Calculated properties

formula, method, remark, result
I-4 ZnAl2Se4(100) on Pm-3m CsPbF3(100), r²SCAN+rVV10, -, work of separation (WoS) 0.150 J/m2; smallest cross-interface atomic separation 3.03 angstrom; interface dipole 0.214 eV
cubic LiF(100) on tetragonal La2O2Te(102), r²SCAN+rVV10, -, work of separation (WoS) 0.386 J/m2; smallest cross-interface atomic separation 2.02 angstrom; interface dipole -0.0888 eV
cubic KCl(100) on orthorhombic SiB3(100), r²SCAN+rVV10, -, work of separation (WoS) 0.438 J/m2; smallest cross-interface atomic separation 1.93 angstrom; interface dipole -2.62 eV
"hexagonal Ta5N6(0001) on trigonal PbSb2O6(11-20), coincidence cell 3", r²SCAN+rVV10, this method failed a lab check: work of separation, work of separation (WoS) 3.88 J/m2
"hexagonal Ru(0001) on cubic NaCl(100), coincidence cell 2", r²SCAN+rVV10, this method failed a lab check: work of separation, work of separation (WoS) 0.490 J/m2
F-43m InAs(110) on Pnma SnSe(100), r²SCAN+rVV10, -, work of separation (WoS) 0.344 J/m2; smallest cross-interface atomic separation 2.71 angstrom; interface dipole 0.673 eV
cubic RuAl(110) on cubic BeTe(110), r²SCAN+rVV10, this method failed a lab check: work of separation, work of separation (WoS) 1.72 J/m2
"trigonal MgCl2(0001) on cubic AlSb(100), coincidence cell 2", r²SCAN+rVV10, -, work of separation (WoS) 0.166 J/m2; smallest cross-interface atomic separation 3.74 angstrom; interface dipole -0.272 eV
cubic Pt(111) on orthorhombic MoP2(111), r²SCAN+rVV10, -, work of separation (WoS) 3.76 J/m2; smallest cross-interface atomic separation 2.24 angstrom; Φ(Pt) − Φ(MoP2) 0.970 eV
cubic TiN(100) on SiC(110) (F-43m), r²SCAN+rVV10, this method failed a lab check: work of separation, work of separation (WoS) 2.47 J/m2
Pnma SrZnO2(001) on R-3 La4Ti3O12(0001), r²SCAN+rVV10, -, work of separation (WoS) 1.16 J/m2; smallest cross-interface atomic separation 2.34 angstrom; interface dipole 0.954 eV
cubic Pd(100) on cubic HfN(100), r²SCAN+rVV10, -, work of separation (WoS) 3.78 J/m2; smallest cross-interface atomic separation 2.22 angstrom; Φ(Pd) − Φ(HfN) 2.96 eV
hexagonal ZnO(11-20) on orthorhombic InVO4(011), r²SCAN+rVV10, -, work of separation (WoS) 0.964 J/m2; smallest cross-interface atomic separation 2.00 angstrom; interface dipole -0.752 eV
"cubic NaBr(100) on tetragonal KN3(112), coincidence cell 2", r²SCAN+rVV10, -, work of separation (WoS) 0.296 J/m2; smallest cross-interface atomic separation 2.39 angstrom; interface dipole 0.721 eV
orthorhombic NaMgF3(001) on tetragonal MgF2(100), r²SCAN+rVV10, -, work of separation (WoS) 1.19 J/m2; smallest cross-interface atomic separation 1.95 angstrom; interface dipole -1.48 eV
rhombohedral CrCl3(0001) on rhombohedral Ca2Pt3O8(0001), r²SCAN+rVV10, -, work of separation (WoS) 0.543 J/m2; smallest cross-interface atomic separation 3.03 angstrom; interface dipole 2.28 eV
"hexagonal TiB2(0001) on hexagonal Ti(0001), coincidence cell 2", r²SCAN+rVV10, -, work of separation (WoS) 9.46 J/m2; smallest cross-interface atomic separation 2.34 angstrom; Φ(TiB2) − Φ(Ti) 1.65 eV
tetragonal GeO2(110) on tetragonal MgSiAs2(101), r²SCAN+rVV10, -, work of separation (WoS) 1.20 J/m2; smallest cross-interface atomic separation 2.01 angstrom; interface dipole 1.02 eV
orthorhombic CaZrO3(010) on cubic PbTiO3(100), r²SCAN+rVV10, -, work of separation (WoS) 3.04 J/m2; smallest cross-interface atomic separation 1.92 angstrom; interface dipole -1.81 eV
"P63/mmc Ru(0001) on P3221 SiO2(01-11), fit 3", r²SCAN+rVV10, this method failed a lab check: work of separation, work of separation (WoS) 1.53 J/m2
orthorhombic NiGe(001) on hexagonal AlN(11-20), r²SCAN+rVV10, this method failed a lab check: work of separation, work of separation (WoS) 1.96 J/m2
P63mc CdS(11-20) on R-3c Ba3W2O9(01-12), r²SCAN+rVV10, -, work of separation (WoS) 0.376 J/m2; smallest cross-interface atomic separation 2.31 angstrom; interface dipole 0.734 eV
"tetragonal TiAl(101) on cubic BAs(111)A, coincidence cell 3", r²SCAN+rVV10, this method failed a lab check: work of separation, work of separation (WoS) 2.99 J/m2
"cubic TiN(100) on trigonal Ta2C(10-10), coincidence cell 3", r²SCAN+rVV10, -, work of separation (WoS) 3.62 J/m2; smallest cross-interface atomic separation 2.09 angstrom; Φ(TiN) − Φ(Ta2C) -1.43 eV